* ZrTaO4 (P21/c), (11-1) surface, ending in O over ZrTaO2: r²SCAN direction-averaged surface stress (tensile positive) 1.2 N/m
* BaCr10S16 (P-1), (010) surface, ending in 2 S over 2 Cr, from the bulk band edges: HSE06 CBM depth below vacuum 5.07 eV
* Y2O3 (yttrium oxide) (Ia-3, #206), vacancy-mediated titanium diffusion on the yttrium sublattice, bixbyite, charge state -2: HSE06 Em (3D) 2.73 eV
* anhydrite (CaSO4), (100) facet, O-terminated, with CaSO2 beneath, from the bulk band edges: r²SCAN ionization potential (IP) 7.98 eV
* stannite-type Cu2ZnSiTe4, F_Te, in the growth regime where the defect forms most readily: r2SCAN+rVV10 with HSE06 band edges formation energy (charge +1, Fermi level at VBM) 1.70 eV, formation energy (charge -1, Fermi level at VBM) 3.45 eV
* HgZnTe2 (mercury zinc telluride) (P-4m2, #115), La_Hg, in the growth regime where the defect forms most readily: r2SCAN+rVV10 with HSE06 band edges formation energy for EF in the middle of the band gap 1.65 eV
* sillimanite (Al2SiO5), Si_i, in the growth regime where the defect forms most readily: r2SCAN with HSE06 band edges formation energy (charge +4, Fermi level at VBM) -8.39 eV, formation energy (charge +3, Fermi level at VBM) -5.82 eV, formation energy (charge +1, Fermi level at VBM) 1.96 eV, formation energy (charge 0, Fermi level at VBM) 6.55 eV, formation energy (charge -1, Fermi level at VBM) 12.94 eV, formation energy (charge -2, Fermi level at VBM) 19.30 eV
* Bi3GaS6 (bismuth gallium sulfide) (Cmc21, #36), Fe_Ga: r2SCAN+rVV10 with HSE06 band edges (remark: further charges may be stable) transition level ε(3+/+) measured from the VBM 0.42 eV, transition level ε(3+/+) measured down from the CBM 1.72 eV, transition level ε(+/0) measured from the VBM 0.42 eV, transition level ε(+/0) measured down from the CBM 1.72 eV, transition level ε(0/−) measured from the VBM 1.60 eV, transition level ε(0/−) measured down from the CBM 0.54 eV
* BaCa2MgSi2O8 (P-3, #147), Al_Si: r2SCAN with HSE06 band edges unpaired electron count at charge 0 1, unpaired electron count at charge -1 0.00
* layered perovskite Sr2TiO4, Ti_i, in the growth regime where the defect forms most readily: r2SCAN with HSE06 band edges (remark: further charges may be stable) formation energy (charge +4, Fermi level at VBM) -10.79 eV, formation energy (charge +3, Fermi level at VBM) -7.33 eV
* ZnAl2GeN4 (I-42m, #121), V_N: r2SCAN with HSE06 band edges unpaired electron count at charge +3 0.00, unpaired electron count at charge +2 1, unpaired electron count at charge +1 0.00, unpaired electron count at charge 0 1, unpaired electron count at charge -1 0.00
* Mg3HgSe4 (magnesium mercury selenide) (Pmn21, #31), (110) facet, MgSe-terminated, with MgSe and MgSe beneath, from the bulk band edges: HSE06 CBM depth below vacuum 3.91 eV
* chalcopyrite AgGaSe2, (110) facet, Se-terminated, with AgGa beneath, from the bulk band edges: HSE06 CBM depth below vacuum 4.57 eV
* C16H22Fe3N2O20P4 (P-1, #2): r2SCAN+rVV10 layer exfoliation energy 23.2 meV/Å^2, exfoliation energy per atom 32 meV per atom, ionisation energy of the monolayer 3.02 eV, E_vac − E_CBM (monolayer) 2.93 eV
* DyNiBi (F-43m), C on Bi's site, in the growth that favours it most: r2SCAN with HSE06 band edges formation energy for EF in the middle of the band gap 3.03 eV
* Ca3SeS2 (P-3m1, #164), N_Se, in the growth regime where the defect forms most readily: r2SCAN with HSE06 band edges formation energy for EF in the middle of the band gap 1.42 eV
* Y2Mo3O12 (P-421m), C on O's site, site 4e at 0.37 0.87 0.69: HSE06 (remark: further charges may be stable) transition level ε(4+/3+) measured from the VBM 1.28 eV, transition level ε(4+/3+) measured down from the CBM 3.74 eV, transition level ε(3+/2+) measured from the VBM 2.18 eV, transition level ε(3+/2+) measured down from the CBM 2.84 eV, transition level ε(2+/+) measured from the VBM 2.97 eV, transition level ε(2+/+) measured down from the CBM 2.05 eV
* Y2ScN3 (yttrium scandium nitride) (Immm, #71), V_N, 4j position, fractional coordinates 0.5, 0, 0.16, at the defect's most favourable allowed chemical potentials: r2SCAN with HSE06 band edges (remark: further charges may be stable; By its imaginary polar vibration the perfect crystal would distort at 0 K, and these numbers are for the undistorted form; Its formation energy is below zero at every Fermi level, so either the crystal takes up this defect in bulk, or a competing phase that would limit it isn't listed) formation energy (charge +3, Fermi level at VBM) -3.07 eV, formation energy (charge +2, Fermi level at VBM) -2.80 eV
* Fe2Co3Ni2 (C2/m): r²SCAN site-resolved magnetic moment (Fe) 2.99 Bohr magnetons, site-resolved magnetic moment (Ni) 0.77 Bohr magnetons
* CaY2O4 (calcium yttrium oxide) (Cmcm, #63), V_O, 4c site (0, 0.47, 0.25), most favorable growth conditions for this defect: r2SCAN with HSE06 band edges (remark: further charges may be stable) formation energy for EF in the middle of the band gap -1.88 eV
* Al2MoO6 (aluminum molybdenum oxide) (P42/mnm, #136), V_Al: r2SCAN with HSE06 band edges unpaired electron count at charge +1 0.00, unpaired electron count at charge -2 1, unpaired electron count at charge -3 0.00
* YbOs2Si2 (ytterbium osmium silicide) (I4/mmm, #139), (101) facet, terminated by half a plane of Yb, with Os beneath: r²SCAN Yb magnetic moment (topmost sites, within atomic spheres) 0.05 Bohr magnetons
* Li4TaNb3O12 (R3), interstitial H: HSE06 transition level ε(+/0) measured from the VBM 4.27 eV, transition level ε(+/0) measured down from the CBM 0.83 eV, transition level ε(0/−) measured from the VBM 4.75 eV, transition level ε(0/−) measured down from the CBM 0.35 eV
* alpha-BaZn2As2, La_Ba: HSE06 (remark: further charges may be stable) transition level ε(+/0) measured from the VBM 0.78 eV, transition level ε(+/0) measured down from the CBM 0.00 eV
* rock-salt YN, V_N, in the growth regime where the defect forms most readily: r2SCAN with HSE06 band edges (remark: further charges may be stable; Its formation energy is below zero at every Fermi level, so either the crystal takes up this defect in bulk, or a competing phase that would limit it isn't listed) formation energy for EF in the middle of the band gap -1.73 eV
* intermetallic IrIn2 (Fddd, #70), (001) facet, terminated by half a plane of In, with In beneath: r²SCAN work function 4.10 eV
* ZnTi3N2 (zinc titanium nitride) (P63/mmc, #194), (10-10) facet, terminated by 0.5 Zn (out of ZnTi), with Ti (out of TiN), N (out of TiN), Zn0.5Ti (out of ZnTi) and TiN beneath: r²SCAN outward relaxation of surface Zn atoms relative to the slab center -1.22 Å
* rhombohedral Al4C3 (R-3m, #166), C_Al, 6c site (0, 0, 0.13), most favorable growth conditions for this defect: r2SCAN with HSE06 band edges formation energy (charge +1, Fermi level at VBM) 2.80 eV, formation energy (charge 0, Fermi level at VBM) 4.73 eV, formation energy (charge -1, Fermi level at VBM) 7.38 eV
* NbRuP (niobium ruthenium phosphide) (Pnma, #62), Zr as a dilute alloying solute: r²SCAN (remark: it replaces Nb) heat of solution ΔH_sol at the solubility limit 0.00 eV, misfit volume ΔV 3.3 Å³ per solute atom
* Sc3RuSi3 (scandium ruthenium silicide) (Pnma, #62), (100) facet, Sc-terminated, with RuSi beneath: r²SCAN direction-averaged surface stress (tensile positive) 1.4 N/m
* RbSbS2 (P-1, #2), Cr_Sb, lattice site 2i, frac. coords [0.28, 0.99, 0.59]: r2SCAN+rVV10 with HSE06 band edges (remark: further charges may be stable) FWHM at 300 K of the luminescence from hole capture by a centre of charge -1 0.43 eV
* monoclinic HfO2 (P21/c), Y on Hf's site next to interstitial F: HSE06 (remark: the host may rearrange around Y_Hf–F_i(-1); Y_Hf–F_i can rearrange into a lower defect; the host may rearrange around F_i(0); F_i can rearrange into a lower defect) binding energy of the complex for Y_Hf^{-} + F_i^{0} ⇌ (Y_Hf–F_i)^{-} (energy cost of separating the pair) 0.58 eV